[r2SCAN] Ti2CuGe2 (C2/m): absorption cross section per particle volume (C_abs/V) for a small sphere immersed in water, 400 to 700 nm = 14 μm²/μm³, absorption cross section per particle volume (C_abs/V) for a small sphere immersed in water, 700 to 1350 nm = 5.2 μm²/μm³
[HSE06] Sr2CrSnO6 (P4/mmm): theoretical band gap = 2.4 eV